First-principles data

Formula & System & Method & Remark & Shortest edge of the pseudocubic cell [Å] & Middle edge of the pseudocubic cell [Å] & Longest edge of the pseudocubic cell [Å] \\
\hline
monoclinic (P21/c) Hf0.5Zr0.5O2 with Sc on 6.25% of the cation sites and compensating vacancies on 1.56% of the O sites & clamped to the polar phase's (001) plane at +2% biaxial strain, in its own lowest orientation, one quasi-random Hf15Zr15Sc2O63 cell & DFT-PBEsol & not checked against measurements & 5.131 & 5.135 & 5.338 \\
antipolar orthorhombic (Pbca) HfO2 with Ca on 6.25% of the cation sites and Mo on 6.25% of the cation sites & stress-free, one quasi-random Hf28Ca2Mo2O64 cell & r2SCAN+rVV10 & not checked against measurements & 4.999 & 5.060 & 5.219 \\
germanium-doped tetragonal Hf0.5Zr0.5O2 (P42/nmc) with 6.25% of cation sites taken by Ge and 3.12% of O sites empty without charge compensation & σ = 0, single SQS configuration, Hf15Zr15Ge2O62 & DFT-HSE06 & not checked against measurements; the tetragonal cell is distorted, and is tetragonal only on average & 5.073 & 5.091 & 5.209 \\
polar orthorhombic (Pca21) Hf0.5Zr0.5O2 with Ti on 6.25% of the cation sites & clamped to the polar phase's (111) plane at -3% biaxial strain, in its own lowest orientation, one quasi-random Hf15Zr15Ti2O64 cell & DFT (LDA) & not checked against measurements & 4.933 & 4.943 & 5.117 \\
ZrO2 in the monoclinic P21/c phase with cation-site fractions of 6.25% Al and 3.12% Si and a compensating O-site vacancy fraction of 1.56% & σ = 0, single SQS configuration, Zr29Al2SiO63 & DFT-HSE06 & not checked against measurements & 5.123 & 5.135 & 5.350 \\
tetragonal ZrO2:Te (P42/nmc, Te at 6.25% of cations) & σ = 0, single SQS configuration, Zr30Te2O64 & r2SCAN+rVV10 & not checked against measurements & 5.104 & 5.107 & 5.229 \\
O-deficient, La-doped monoclinic HfO2 (P21/c), 12.5% of cation sites holding La and 3.12% of O sites empty for charge neutrality & epitaxial constraint: polar phase (001), biaxial strain -2%, orientation of lowest energy for this phase, 1 SQS, Hf28La4O62 & DFT-PBEsol & not checked against measurements & 4.989 & 5.156 & 5.429 \\
tetragonal (P42/nmc) ZrO2 with uncompensated vacancies on 3.12% of the O sites & clamped to the polar phase's (001) plane at -2% biaxial strain, in its own lowest orientation, Zr32O62 cell & DFT-r2SCAN & not checked against measurements & 4.972 & 5.127 & 5.177 \\
antipolar o-ZrO2 (Pbca) with 9.38% Ni cation substitution compensated by 4.69% vacancies on the O sublattice & σ = 0, single SQS configuration, Zr29Ni3O61 & DFT (LDA) & not checked against measurements & 5.002 & 5.066 & 5.132 \\
(Gd,Ce):Hf0.5Zr0.5O2, tetragonal P42/nmc, 6.25% Gd plus 3.12% Ce cation-site substitution with compensating vacancies on 1.56% of O sites & σ = 0, single SQS configuration, Zr15Hf14Gd2CeO63 & DFT-PBEsol & not checked against measurements & 5.094 & 5.112 & 5.158 \\
(Gd, Ta)-codoped t-ZrO2 (P42/nmc) with dopants on 12.5% and 12.5% of cation sites, respectively & σ = 0, single SQS configuration, Zr24Gd4Ta4O64 & DFT-HSE06 & not checked against measurements & 5.118 & 5.131 & 5.210 \\
Hf0.5Zr0.5O2 in the monoclinic P21/c phase with cation-site fractions of 6.25% Gd and 3.12% Ge and a compensating O-site vacancy fraction of 1.56% & σ = 0, single SQS configuration, Zr15Hf14Gd2GeO63 & r2SCAN+rVV10 & not checked against measurements & 5.147 & 5.217 & 5.299 \\
antipolar o-HfO2 (Pbca) with 6.25% Sr cation substitution compensated by 3.12% vacancies on the O sublattice & σ = 0, single SQS configuration, Hf30Sr2O62 & r2SCAN+rVV10 & not checked against measurements & 5.027 & 5.124 & 5.207 \\
HfO2 with the monoclinic P21/c crystal structure & polar-phase (101) in-plane lattice, ε∥ = 0%, this phase in its lowest-energy epitaxial orientation & r2SCAN+rVV10 & not checked against measurements; the monoclinic phase is strongly distorted & 5.019 & 5.139 & 5.503 \\
(Gd,Sc):Hf0.5Zr0.5O2, tetragonal P42/nmc, 6.25% Gd plus 6.25% Sc cation-site substitution with compensating vacancies on 3.12% of O sites & σ = 0, single SQS configuration, Hf14Zr14Gd2Sc2O62 & DFT-r2SCAN & not checked against measurements & 5.104 & 5.104 & 5.172 \\
Pbca-ZrO2 (antipolar orthorhombic polymorph) & polar-phase (111) in-plane lattice, ε∥ = -3%, this phase in its lowest-energy epitaxial orientation & DFT-r2SCAN & not checked against measurements & 5.007 & 5.038 & 5.213 \\
monoclinic (P21/c) ZrO2 with Mg on 3.12% of the cation sites and compensating vacancies on 1.56% of the O sites & clamped to the polar phase's (001) plane at -3% biaxial strain, in its own lowest orientation, one quasi-random Zr31MgO63 cell & r2SCAN+rVV10 & not checked against measurements & 4.907 & 5.103 & 5.422 \\
monoclinic (P21/c) HfO2 with Gd on 6.25% of the cation sites and compensating vacancies on 1.56% of the O sites & clamped to the polar phase's (111) plane at -1% biaxial strain, in its own lowest orientation, one quasi-random Hf30Gd2O63 cell & DFT-r2SCAN & not checked against measurements; the monoclinic phase is strongly distorted & 5.082 & 5.178 & 5.374 \\
P42/nmc tetragonal Hf0.5Zr0.5O2, Be on 6.25% of cation sites, compensating O vacancies on 3.12% of O sites & σ = 0, single SQS configuration, Hf15Zr15Be2O62 & DFT-r2SCAN & not checked against measurements; the tetragonal cell has distorted in this method & 5.079 & 5.085 & 5.206 \\
antipolar orthorhombic (Pbca) ZrO2 with Y on 6.25% of the cation sites and compensating vacancies on 1.56% of the O sites, with the dopants filling adjacent cation planes in turn, normal to the polar phase's c axis & Zr30Y2O63 cell at its equilibrium lattice parameters & DFT-PBEsol & - & 5.039 & 5.098 & 5.255 \\
O-deficient, Lu-doped monoclinic ZrO2 (P21/c), 12.5% of cation sites holding Lu and 3.12% of O sites empty for charge neutrality & σ = 0, single SQS configuration, Zr28Lu4O62 & r2SCAN+rVV10 & not checked against measurements & 5.166 & 5.240 & 5.299 \\
O-deficient, Co-doped monoclinic HfO2 (P21/c), 9.38% of cation sites holding Co and 4.69% of O sites empty for charge neutrality & σ = 0, single SQS configuration, Hf29Co3O61 & DFT-HSE06 & not checked against measurements & 5.134 & 5.134 & 5.291 \\
monoclinic (P21/c) Hf0.5Zr0.5O2 with Al on 3.12% of the cation sites, Sc on 3.12% of the cation sites and compensating vacancies on 1.56% of the O sites & stress-free, one quasi-random Hf15Zr15AlScO63 cell & DFT-r2SCAN & not checked against measurements & 5.136 & 5.187 & 5.293 \\
antipolar o-HfO2 (Pbca) with 3.12% Ca cation substitution compensated by 1.56% vacancies on the O sublattice & epitaxial constraint: polar phase (001), biaxial strain -1%, orientation of lowest energy for this phase, 1 SQS, Hf31CaO63 & DFT-r2SCAN & not checked against measurements & 4.983 & 5.106 & 5.198 \\
tetragonal (P42/nmc) Hf0.5Zr0.5O2 with Y on 12.5% of the cation sites and compensating vacancies on 3.12% of the O sites & clamped to the polar phase's (001) plane at -2% biaxial strain, in its own lowest orientation, one quasi-random Hf14Zr14Y4O62 cell & r2SCAN+rVV10 & not checked against measurements & 4.977 & 5.150 & 5.179 \\
Al-doped polar orthorhombic Hf0.5Zr0.5O2 (Pca2₁) with Al on 6.25% of cation sites and charge-compensating vacancies on 1.56% of O sites & epitaxial constraint: polar phase (001), biaxial strain -1%, orientation of lowest energy for this phase, 1 SQS, Hf15Zr15Al2O63 & DFT (LDA) & not checked against measurements & 4.928 & 5.036 & 5.127 \\
HfO2 in the monoclinic P21/c phase with cation-site fractions of 6.25% Y and 3.12% Ce and a compensating O-site vacancy fraction of 1.56% & σ = 0, single SQS configuration, Hf29Y2CeO63 & r2SCAN+rVV10 & - & 5.121 & 5.204 & 5.279 \\
P42/nmc tetragonal Hf0.5Zr0.5O2, Ca on 3.12% of cation sites, compensating O vacancies on 1.56% of O sites & epitaxial constraint: polar phase (111), biaxial strain -1%, orientation of lowest energy for this phase, 1 SQS, Zr16Hf15CaO63 & r2SCAN+rVV10 & not checked against measurements; the tetragonal cell is distorted, and is tetragonal only on average & 5.090 & 5.100 & 5.161 \\
tetragonal (P42/nmc) ZrO2 with Y on 3.12% of the cation sites and Nb on 3.12% of the cation sites & stress-free, one quasi-random Zr30YNbO64 cell & DFT-r2SCAN & not checked against measurements & 5.096 & 5.100 & 5.233 \\
antipolar orthorhombic (Pbca) Hf0.5Zr0.5O2 with Gd on 6.25% of the cation sites and compensating vacancies on 1.56% of the O sites & clamped to the polar phase's (001) plane at 0% biaxial strain, in its own lowest orientation, one quasi-random Hf15Zr15Gd2O63 cell & DFT-PBEsol & not checked against measurements & 5.053 & 5.078 & 5.259 \\
tetragonal (P42/nmc) ZrO2 with Y on 12.5% of the cation sites, Ce on 6.25% of the cation sites and compensating vacancies on 3.12% of the O sites & stress-free, one quasi-random Zr26Y4Ce2O62 cell & DFT-r2SCAN & the tetragonal cell has distorted in this method & 5.164 & 5.171 & 5.219 \\
antipolar orthorhombic (Pbca) HfO2 with Si on 12.5% of the cation sites & stress-free, one quasi-random Hf28Si4O64 cell & DFT-r2SCAN & not checked against measurements & 4.992 & 5.064 & 5.146 \\